We ran HSE06 on a substitutional carbon impurity at the nitrogen site (site 5 of 6) in Hf3Zr2TaN6 (P3m1) (substituted fraction x = 1/24) and found that its density of states within about 0.4 eV of the Fermi level is 0.222 states/eV per atom.